Simulation summary

r2SCAN meta-GGA gives polar orthorhombic (Pca21) Hf0.5Zr0.5O2 with Ti on 6.25% of the cation sites ((001) film at +2% biaxial strain, one quasi-random Hf15Zr15Ti2O64 cell, uniform polarization reversal with the polar and spacer layers swapping roles) (remark: the same calculation in r2SCAN+rVV10 missed its lab check; real films switch at far lower fields) an intrinsic coercive field from the path's steepest slope (forward) of 26.7 MV/cm and an intrinsic coercive field from the path's steepest slope (backward) of 29.7 MV/cm. r²SCAN+rVV10 predicts that polar o-ZrO₂ with 3.12% of the cations replaced by Sr and 1.56% of the O sites left vacant as compensation (film orientation (111), biaxial strain -1%, one Zr₃₁SrO₆₃ SQS, switching path: uniform, polar ↔ spacer layer swap) (remark: this method missed its lab check; real films switch at far lower fields) has an intrinsic coercive field from the path's steepest slope (forward) of 8.7 MV/cm and an intrinsic coercive field from the path's steepest slope (backward) of 5.9 MV/cm. r2SCAN meta-GGA predicts that o-Hf₀.₂₅Zr₀.₇₅O₂ (Pca2₁, polar) with 4.69% of O sites vacant and uncompensated (fully relaxed, one Zr₂₄Hf₈O₆₁ SQS, uniform shift-across (SA) switching path through Pbcm, O passing through the cation planes) (remark: the same calculation in r2SCAN+rVV10 missed its lab check; real films switch at far lower fields) has an intrinsic coercive field from the path's steepest slope (forward) of 13.8 MV/cm and an intrinsic coercive field from the path's steepest slope (backward) of 13.5 MV/cm. DFT-LDA gives Al₀.₆₇Sc₀.₃₃N (wurtzite), Ga content 8.33% of cation sites ((0001) epitaxial film, biaxial strain of -2%, alloy modelled by one Al₂₈Sc₁₆Ga₄N₄₈ SQS, spatially uniform P reversal passing through hexagonal BN-like layers) (remark: the same calculation in r2SCAN+rVV10 missed its lab check; real films switch at far lower fields) an intrinsic coercive field from the path's steepest slope (forward) of 29.0 MV/cm and an intrinsic coercive field from the path's steepest slope (backward) of 29.2 MV/cm. r²SCAN+rVV10 gives polar o-ZrO₂ with 6.25% of the cations replaced by Sc and 1.56% of the O sites left vacant as compensation (film orientation (001), biaxial strain 0%, one Zr₃₀Sc₂O₆₃ SQS, switching path: uniform, polar ↔ spacer layer swap) (remark: this method missed its lab check; real films switch at far lower fields) an intrinsic coercive field from the path's steepest slope (forward) of 8.2 MV/cm and an intrinsic coercive field from the path's steepest slope (backward) of 7.0 MV/cm. r2SCAN meta-GGA gives lanthanum-substituted ZrO₂ in the ferroelectric o-phase (Pca21) with a cation doping level of 6.25%, a compensating vacancy concentration of 1.56% of O sites and sequential dopant filling of adjacent (001) cation layers (zero stress, Zr₃₀La₂O₆₃ supercell, homogeneous switching via Pbcm with O atoms crossing the cation planes) (remark: the same calculation in r2SCAN+rVV10 missed its lab check; real films switch at far lower fields) an intrinsic coercive field from the path's steepest slope (forward) of 13.3 MV/cm and an intrinsic coercive field from the path's steepest slope (backward) of 14.0 MV/cm. r²SCAN+rVV10 predicts that Al₀.₈₃Sc₀.₁₇N (wurtzite), La content 8.33% of cation sites (no applied stress, one quasirandom Al₃₆Sc₈La₄N₄₈ supercell, single-domain homogeneous reversal by way of the h-BN-type structure) (remark: this method missed its lab check; real films switch at far lower fields) has an intrinsic coercive field from the path's steepest slope (forward) of 24.8 MV/cm and an intrinsic coercive field from the path's steepest slope (backward) of 26.5 MV/cm. DFT-LDA predicts that cation-codoped polar orthorhombic HfO₂ containing Al (6.25% of cation sites) and Ta (6.25% of cation sites) (all stresses relaxed to zero, one SQS model Hf₂₈Al₂Ta₂O₆₄, homogeneous (not domain-wall) switching with polar and spacer layers swapped) (remark: the same calculation in r2SCAN+rVV10 missed its lab check; real films switch at far lower fields) has an intrinsic coercive field from the path's steepest slope (forward) of 15.9 MV/cm and an intrinsic coercive field from the path's steepest slope (backward) of 14.1 MV/cm. GGA-PBEsol gives polar orthorhombic (Pca21) HfO2 with Gd on 12.5% of the cation sites and Nb on 12.5% of the cation sites (stress-free, one quasi-random Hf24Gd4Nb4O64 cell, uniform polarization reversal through the tetragonal structure) (remark: the same calculation in r2SCAN+rVV10 missed its lab check; real films switch at far lower fields) an intrinsic coercive field from the path's steepest slope (forward) of 9.4 MV/cm and an intrinsic coercive field from the path's steepest slope (backward) of 11.9 MV/cm. r2SCAN meta-GGA gives polar o-Hf₀.₅Zr₀.₅O₂ with 12.5% of the cations replaced by Er and 3.12% of the O sites left vacant as compensation (all stresses relaxed to zero, one SQS model Hf₁₄Zr₁₄Er₄O₆₂, homogeneous (not domain-wall) switching with polar and spacer layers swapped) (remark: the same calculation in r2SCAN+rVV10 missed its lab check; real films switch at far lower fields) an intrinsic coercive field from the path's steepest slope (forward) of 6.5 MV/cm and an intrinsic coercive field from the path's steepest slope (backward) of 0.8 MV/cm. GGA-PBEsol predicts that Pca21-phase ZrO₂ doped with 3.12% La and 3.12% Al (cation-site basis) and containing 1.56% compensating O vacancies (O-site basis) (fully relaxed, one Zr₃₀LaAlO₆₃ SQS, uniform shift-across (SA) switching path through Pbcm, O passing through the cation planes) (remark: the same calculation in r2SCAN+rVV10 missed its lab check; real films switch at far lower fields) has an intrinsic coercive field from the path's steepest slope (forward) of 15.7 MV/cm and an intrinsic coercive field from the path's steepest slope (backward) of 13.2 MV/cm. r²SCAN+rVV10 predicts that polar o-Hf₀.₅Zr₀.₅O₂ with 6.25% of the cations replaced by Sc and 1.56% of the O sites left vacant as compensation ((001) film, -3% biaxial strain, Hf₁₅Zr₁₅Sc₂O₆₃ SQS cell, homogeneous polarization switching via Pbcm with O crossing the cation planes) (remark: this method missed its lab check; real films switch at far lower fields) has an intrinsic coercive field from the path's steepest slope (forward) of 19.3 MV/cm and an intrinsic coercive field from the path's steepest slope (backward) of 18.1 MV/cm. DFT-LDA predicts that zinc- and molybdenum-codoped wurtzite GaN, with 12.5% and 4.17% of cation sites occupied, respectively (no applied stress, one quasirandom Ga₄₀Zn₆Mo₂N₄₈ supercell, single-domain homogeneous reversal by way of the h-BN-type structure) (remark: the same calculation in r2SCAN+rVV10 missed its lab check; real films switch at far lower fields) has an intrinsic coercive field from the path's steepest slope (forward) of 30.0 MV/cm and an intrinsic coercive field from the path's steepest slope (backward) of 30.6 MV/cm. DFT-LDA gives polar orthorhombic (Pca21) HfO₂ with Sn on 18.8% of the cation sites (zero stress, single Hf₂₆Sn₆O₆₄ SQS, homogeneous polarization switching via the tetragonal phase) (remark: the same calculation in r2SCAN+rVV10 missed its lab check; the tetragonal structure is distorted; real films switch at far lower fields) an intrinsic coercive field from the path's steepest slope (forward) of 18.1 MV/cm and an intrinsic coercive field from the path's steepest slope (backward) of 16.6 MV/cm. r²SCAN+rVV10 predicts that polar orthorhombic (Pca21) Hf₀.₅Zr₀.₅O₂ with Si on 6.25% of the cation sites (film orientation (001), biaxial strain -3%, one Hf₁₅Zr₁₅Si₂O₆₄ SQS, switching path: uniform, polar ↔ spacer layer swap) (remark: this method missed its lab check; real films switch at far lower fields) has an intrinsic coercive field from the path's steepest slope (forward) of 19.1 MV/cm and an intrinsic coercive field from the path's steepest slope (backward) of 16.2 MV/cm. r2SCAN meta-GGA predicts that Al₀.₆₇Sc₀.₃₃N (wurtzite), B content 8.33% of cation sites ((0001) epitaxial film, biaxial strain of -1%, alloy modelled by one Al₂₈Sc₁₆B₄N₄₈ SQS, spatially uniform P reversal passing through hexagonal BN-like layers) (remark: the same calculation in r2SCAN+rVV10 missed its lab check; real films switch at far lower fields) has an intrinsic coercive field from the path's steepest slope (forward) of 22.9 MV/cm and an intrinsic coercive field from the path's steepest slope (backward) of 39.7 MV/cm. r2SCAN meta-GGA gives Al₀.₇₅Sc₀.₂₅N (wurtzite), Y content 16.7% of cation sites ((0001) epitaxial film, biaxial strain of 0%, alloy modelled by one Al₂₈Sc₁₂Y₈N₄₈ SQS, spatially uniform P reversal passing through hexagonal BN-like layers) (remark: the same calculation in r2SCAN+rVV10 missed its lab check; real films switch at far lower fields) an intrinsic coercive field from the path's steepest slope (forward) of 22.7 MV/cm and an intrinsic coercive field from the path's steepest slope (backward) of 23.6 MV/cm. r²SCAN+rVV10 predicts that polar orthorhombic (Pca21) ZrO2 with Be on 3.12% of the cation sites and compensating vacancies on 1.56% of the O sites (stress-free, one quasi-random Zr31BeO63 cell, uniform polarization reversal with the polar and spacer layers swapping roles) (remark: this method missed its lab check; real films switch at far lower fields) has an intrinsic coercive field from the path's steepest slope (forward) of 7.2 MV/cm and an intrinsic coercive field from the path's steepest slope (backward) of 8.6 MV/cm. r²SCAN+rVV10 gives Pca21-phase HfO₂ doped with 6.25% Al and 3.12% Ti (cation-site basis) and containing 1.56% compensating O vacancies (O-site basis) (all stresses relaxed to zero, one SQS model Hf₂₉Al₂TiO₆₃, homogeneous (not domain-wall) switching with polar and spacer layers swapped) (remark: this method missed its lab check; real films switch at far lower fields) an intrinsic coercive field from the path's steepest slope (forward) of 13.5 MV/cm and an intrinsic coercive field from the path's steepest slope (backward) of 10.3 MV/cm. DFT-LDA gives cation-codoped polar orthorhombic ZrO₂ containing Y (12.5% of cation sites) and Nb (12.5% of cation sites) (fully relaxed, one Zr₂₄Y₄Nb₄O₆₄ SQS, uniform shift-across (SA) switching path through Pbcm, O passing through the cation planes) (remark: the same calculation in r2SCAN+rVV10 missed its lab check; real films switch at far lower fields) an intrinsic coercive field from the path's steepest slope (forward) of 14.5 MV/cm and an intrinsic coercive field from the path's steepest slope (backward) of 15.4 MV/cm. DFT-LDA gives Y-doped polar orthorhombic (Pca2_1) HfO₂ with Y on 6.25% of cation sites, compensating vacancies on 1.56% and uncompensated vacancies on 1.56% of the O sites (all stresses relaxed to zero, one SQS model Hf₃₀Y₂O₆₂, homogeneous (not domain-wall) switching with polar and spacer layers swapped) (remark: the same calculation in r2SCAN+rVV10 missed its lab check; real films switch at far lower fields) an intrinsic coercive field from the path's steepest slope (forward) of 13.5 MV/cm and an intrinsic coercive field from the path's steepest slope (backward) of 9.3 MV/cm. r²SCAN+rVV10 predicts that polar o-HfO₂ with 3.12% of the cations replaced by Mn and 1.56% of the O sites left vacant as compensation (all stresses relaxed to zero, one SQS model Hf₃₁MnO₆₃, homogeneous (not domain-wall) switching with polar and spacer layers swapped) (remark: this method missed its lab check; another path to the same state is lower; real films switch at far lower fields) has an intrinsic coercive field from the path's steepest slope (forward) of 18.1 MV/cm and an intrinsic coercive field from the path's steepest slope (backward) of 16.2 MV/cm. DFT-LDA gives polar o-ZrO₂ with 9.38% of the cations replaced by Mn and 4.69% of the O sites left vacant as compensation (fully relaxed, one Zr₂₉Mn₃O₆₁ SQS, uniform shift-across (SA) switching path through Pbcm, O passing through the cation planes) (remark: the same calculation in r2SCAN+rVV10 missed its lab check; a more distorted form of the stress-free polar phase is lower; real films switch at far lower fields) an intrinsic coercive field from the path's steepest slope (forward) of 16.8 MV/cm and an intrinsic coercive field from the path's steepest slope (backward) of 11.2 MV/cm. r²SCAN+rVV10 predicts that magnesium- and silicon-codoped wurtzite GaN, with 4.17% and 4.17% of cation sites occupied, respectively (no applied stress, one quasirandom Ga₄₄Mg₂Si₂N₄₈ supercell, single-domain homogeneous reversal by way of the h-BN-type structure) (remark: this method missed its lab check; real films switch at far lower fields) has an intrinsic coercive field from the path's steepest slope (forward) of 42.2 MV/cm and an intrinsic coercive field from the path's steepest slope (backward) of 42.7 MV/cm.